Computed values

[r2SCAN ΔSCF on r2SCAN+rVV10 geometries] uncovered (110) face of molybdenum, surface Mo atom (bonded to 10 Mo, and to 2 C of the adsorbate; 0.2 Å above the adsorbate-free surface's top heavy atom; one of 2 alike) beside intact adsorbed tricarbonyl(2,3-dimethylbutadiene)ruthenium, coverage 0.89 × 10¹⁴ cm⁻² (remark: its lab check passed, but had no case like this; at best metastable, as a reacted form is lower): Mo 3d5/2 core-level binding energy (CLBE, Fermi-level reference, aligned to one measured peak) = 227.93 eV, Mo 3d5/2 binding energy shift relative to the substrate peak = 0.03 eV, initial-state contribution to the Mo 3d5/2 core-level shift relative to the substrate peak = 0.17 eV, final-state component of the Mo 3d5/2 CLS (referenced to the substrate line) = -0.14 eV